Simulation summary

CHF3 adsorbed on amorphous HfO2 with 6.7 F per nm², coverage 0.84 per nm², intact | ωB97M-V//r²SCAN+rVV10 (remark: not checked against measurements; one small patch, and a learned potential made the glass; the surface is metastable, as it has a lower form) | adsorption energy, negative when adsorption is favourable -0.70 eV
SiHCl3(ads) → SiHCl2(ads) + Cl(ads) on C54 TiSi2(111) (Si termination, CH3CH(CH3)O precoverage 4.4 nm⁻²), A = 1.36 nm² | optB88-vdW//rev-vdW-DF2 (remark: the same calculation in rev-vdW-DF2 missed its lab check on clean surfaces' barriers; the layer has a lower arrangement that the search missed; the surface itself rearranges; counts from the reactant's rearranged layer; the search may have missed a lower arrangement of the layer; the barrier may be too low, as DFT didn't follow the whole path; a lower path may have been missed) | ETS − E(gas-phase reactant) 1.20 eV
wurtzite ZnO:Zr with 2.08% cation-site substitution and 2.08% of cation sites vacant for charge compensation, zero stress, single Zn46ZrO48 SQS, homogeneous polarization switching via the nonpolar h-BN-like phase | r²SCAN+rVV10 (remark: not checked against measurements) | ferroelectric switching barrier 83.3 meV per formula unit | energy of the switched state relative to the initial state, with the dopant sites unchanged 3.2 meV per formula unit | switched charge density along c divided by two (Ps) 79.5 μC cm⁻²
inward hopping of N at the Mo (111) facet, most weakly bound N adatom at a coverage of 5.8 atoms/nm² (3 per cell), the rest remaining adsorbed, from its most stable surface site to its most stable subsurface site within 2.15 Å of the surface | r²SCAN+rVV10 on rescaled rev-vdW-DF2 geometries (remark: not checked against measurements) | ZPE-uncorrected overall barrier 2.77 eV
W (space group Pm-3n), Li_i diffusion | RPBE on r²SCAN geometries (remark: the same calculation in r2SCAN missed its lab check) | maximum saddle-point energy along the path, referenced to the guest atom on a substitutional site 3.57 eV
hafnon (HfSiO4), defect pair of a fluorine-for-oxygen substitution and an aluminum-for-silicon substitution, charge-state-specific ground-state geometry | DD-r²SCAN (remark: not checked against measurements) | V_rel (q = +1, EF = VBM) 5.0 Å³ | ΔV_rel (q = +1, EF = EC) 8.9 Å³
initially adsorbate-free CoSi2(111) with an outermost Si-Co-Si trilayer, bearing 0.9 adsorbed O atoms per nm², removal of one surface atom as Co(g), cell area 1.10 nm² | rev-vdW-DF2//r²SCAN+rVV10 (remark: not checked against measurements; an upper bound) | lowest-energy removal cost among the sites examined, any ligands taken off the surface 5.74 eV
amorphous oxide with a metal composition of In:Ga:Zn = 5:1:6, O atom (bonded to 1 Ga and 3 Zn; to 1 Ga and 2 Zn without the defect; 3.16 Å from the defect) at interstitial H (charge -1; as H on metal; nearest metals Zn at 1.6 Å, In at 2.6 Å, Zn at 2.7 Å, Ga at 3.1 Å and Zn at 3.1 Å) | HSE06 on r²SCAN geometries (remark: such values missed their lab check; a learned potential made the glass; usually not the lowest form at this charge; includes a lasting rearrangement of the glass) | ¹⁷O quadrupolar coupling constant C_Q 3.09 MHz
ZB InAs, vanadium-for-indium substitution, charge state 0, 2 unpaired spins, defect concentration 1e20 cm⁻³ | PBEsol (partly with r²SCAN force constants) + T-matrix and Boltzmann transport (remark: the same calculation in r2SCAN missed its lab check; leaves out scattering by the defect's spin or reorientation; the host's gap nearly or wholly closes in this functional) | defect contribution to the mean phonon scattering rate at 0.5 THz 0.10 ns⁻¹ | defect contribution to the mean phonon scattering rate at 1 THz 3.7 ns⁻¹ | defect contribution to the mean phonon scattering rate at 1.5 THz 36 ns⁻¹ | defect contribution to the mean phonon scattering rate at 2 THz 54 ns⁻¹
reaction CH3C(O)OOH(aq) + SiF3(Si(GeH3)(SiH3)2)(aq) → CH3COOH(aq) + SiF3(OSi(GeH3)(SiH3)2)(aq), undissociated species, c = 1 mol/L, pure H2O as implicit solvent only | r²SCAN-D4/SMD//B3LYP-D4 (remark: checked against only a few measurements) | Gibbs free energy of reaction at 25 °C -483.7 kJ mol⁻¹
InGaZnO4 (space group P2/m), defect pair of a tungsten-for-indium substitution and a lithium-for-zinc substitution, Ga and Zn ordered in rows, charge 0, spin 1, on the In site with 6 O at a mean 2.19 Å, about C1 symmetry, nucleus: In with 6 O at 2.14 to 2.24 Å, 3.35 Å from the atom with the most spin | HSE06 hybrid DFT (remark: sensitive to the k-mesh; the isotropic part lacks core polarization) | isotropic part of the ¹¹⁵In hyperfine interaction 233 MHz | anisotropic ¹¹⁵In hyperfine interaction constant b (A∥ = a + 2b) 2.47 MHz
diamond(100)-(2×1), with one H on each dimer atom, after replacing 4.0 H per nm² by Br, reaction H(surface) + 1/2 Br2(g) → Br(surface) + 1/2 H2(g), cell area 1.01 nm² | HSE06//r²SCAN+rVV10 (remark: r2SCAN+rVV10 missed its lab check on metals) | average reaction energy from zero to this coverage 0.35 eV
amorphous Al2O3 between TiN(001) electrodes, Al atom (bonded to 3 O at 1.84 to 1.87 Å; 1.6 Å from the defect's centre; 3.6 Å into the amorphous Al2O3 from the electrode's outer plane) at an O vacancy (2.2 Å into the amorphous Al2O3 from the electrode's outer plane) in a stack | PBEsol ΔSCF on r²SCAN geometries (remark: atoms' shifts narrowly missed their lab check; one small model of the interface; the stack has a lower, rebuilt form; the shift's zero is unsure by a few tenths of an eV; the frozen core made Al's shifts 12% off in test molecules) | Al 2p BE shift (reference: mean peak position in defect-free amorphous Al2O3, 3–5.5 Å from the metal) -0.61 eV | Al 2p binding-energy shift excluding final-state screening, referenced to the average 3 to 5.5 Å from the metal in amorphous Al2O3 without the defect 0.30 eV | core-hole screening contribution to the Al 2p binding energy shift, referenced to the average over sites 3–5.5 Å from the metal in defect-free a-Al2O3 -0.91 eV
amorphous oxide with a metal composition of In:Ga:Zn = 2:1:1, O atom (neighbours Zn at 1.99 Å (which has 4 O), Zn at 2.04 Å (4 O), In at 2.11 Å (4 O), In at 2.23 Å (6 O)), defect-free quenched configuration #8 | LAK ΔSCF on r²SCAN geometries (remark: not checked against measurements; a learned potential made the glass) | EB(O 1s) − ⟨EB(O 1s, defect-free film)⟩ 0.61 eV
zinc-blende ZnSe (space group F-43m), Bi on Zn's site, in the growth that favours it most, with chemical potentials relative to the elements of 0 eV for Bi and -0.99 eV for Zn | r²SCAN with HSE06 band edges (remark: not converged with the cell's size; not checked against measurements) | formation energy in the +2 charge state with the Fermi level at the valence band maximum 0.16 eV | formation energy in the +1 charge state with the Fermi level at the valence band maximum 0.12 eV | formation energy in the -1 charge state with the Fermi level at the valence band maximum 4.76 eV | formation energy in the -2 charge state with the Fermi level at the valence band maximum 7.72 eV | formation energy with the Fermi level at midgap 1.33 eV
clean AlAs(110), reaction H2Se(g) → SeH* + H* (dissociative adsorption; SeH goes to the Al atom and H to the As atom) at two bonded surface atoms (bare Al and bare As), 1.36 nm² cell | transition-state theory on r²SCAN+rVV10 (remark: this method missed its lab check on barriers) | log10 of the pseudo-first-order rate constant (s⁻¹) for reaction of a free site with the gas at 1 Torr and 550 °C 4.5 | log10 of the pseudo-first-order rate constant (s⁻¹) for reaction of a free site with the gas at 1 Torr and 700 °C 4.2 | log10 of the rate constant (s⁻¹) for reaction from the adsorbed state at 400 °C 8.0 | log10 of the rate constant (s⁻¹) for reaction from the adsorbed state at 550 °C 8.9 | log10 of the rate constant (s⁻¹) for reaction from the adsorbed state at 700 °C 9.6
adsorbate-free cubic-phase TaN(100) with structural distortion, surface Ta atom (bonded to 5 N, and to F of the adsorbate; 0.5 Å below the adsorbate-free surface's top heavy atom) beside reacted CF (split into C (on N and Ta) and F (on Ta)), adsorption density 0.65 nm⁻² | r²SCAN ΔSCF on r²SCAN+rVV10 geometries (remark: its lab check passed, but had no case like this; the thin slab distorts; the surface is metastable, as it has a lower form; the slab is probably too thin, so it may be 0.4 eV off; other products may be lower) | Ta 4f7/2 chemical shift referenced to the substrate's own Ta 4f7/2 line 0.37 eV | initial-state contribution to the Ta 4f7/2 core-level shift relative to the substrate peak 0.23 eV | final-state (screening) contribution to the Ta 4f7/2 binding energy shift from the substrate line 0.14 eV
diamond cubic Si (space group Fd-3m), Zn on Si's site next to interstitial Co, charge -1, spin 1, about C3v symmetry, nucleus: Zn with 4 Si at 2.30 to 2.43 Å and 1 Co at 2.40 Å, part of the defect, 2.4 Å from the atom with the most spin | r²SCAN on HSE06 geometries | zinc-67 nuclear quadrupole coupling constant (NQCC) -25.5 MHz | spin-up minus spin-down electron count in the atom's Voronoi cell 0.075 electrons
a-SiO2 with F at an areal density of 4.1 × 10¹⁴ cm⁻², etch step (*O)2SiF2 + ClF3(g) → (*O)SiF3 + *OClF2 (ClF3 breaking the Si-O back bond), Si site with initial bond lengths Si-F 1.56, 1.58 Å and Si-O 1.60, 1.61 Å, breaking the 1.61 Å bond, 1.45 nm² cell | HSE06-D3(BJ)//r²SCAN+rVV10 with a ωB97M-V cluster correction (remark: r2SCAN+rVV10 missed its lab check on barriers; a lower path may exist; one patch of a glass that a learned potential made; one site of one small amorphous model; the surface is metastable, as it has a lower form) | ΔE‡ relative to the adsorbed reactants 1.06 eV | barrier height relative to the separated reactants 0.68 eV | reverse barrier height 0.77 eV | overall activation energy (maximum energy increase from any state to any subsequent state) 1.06 eV
a C dangling bond (backed by three Si) with Al in place of the C near the interface of SiO2 on the polar faces of 4H-SiC, 0.9 Å into the 4H-SiC from interface 2, the C face, (000-1), of 4H-SiC against SiO2 | TASK (remark: one site in one model; a metastable level in HSE06; includes a wider rearrangement of the stack; its depth differs with its charge; the same calculation in HSE06 missed its lab check) | defect level (+3/+2) above EV of 4H-SiC 0.82 eV
Mg in place of one Ru atom 0.8 Å below the stepped Ru(10-15) surface | rev-vdW-DF2 | perpendicular height of magnesium measured from the outermost atoms of the clean surface -0.17 Å | displacement Δr of Mg from its nominal lattice site 0.65 Å | distance between Mg and the closest Ru atom 2.76 Å | Mg Bader charge 1.40 e | maximum displacement of the host atoms 0.08 Å
Mn6 cluster on Ti(0001), lowest-energy structure found, unreacted with the surface | r²SCAN+rVV10 (remark: this method missed its lab check; the slab's magnetism may be an artefact; a cluster changed between flat and heaped in this method; its magnetic state differs between methods) | −E_form per atom of the adsorbed cluster, relative to isolated adatoms (positive = stable) 0.19 eV | per-atom atomization energy of the supported cluster, to free atoms and the bare surface 3.27 eV
free-standing ML h-BN containing the Si_B–H adatom complex | HSE06 hybrid DFT (remark: the carrier is lower when delocalised; the conduction band edge is a weakly bound state; such values missed their lab check) | (+/0) donor level below the conduction band 6.85 eV
Si3Ge:Tl (P-4m2, 12.5% of Ge sites, [Tl] = 1.5×10²¹ cm⁻³), long-range-ordered alloy, regularly spaced neutral dopants, constrained to the pristine r2SCAN cell, no SO coupling | HSE06 on r²SCAN geometries (remark: not checked against measurements) | rms hole–defect scattering matrix element of the dopant multiplied by supercell volume Ω, for q = 0.81 Å⁻¹ at 0.34 eV from the valence band maximum 180 eV Å³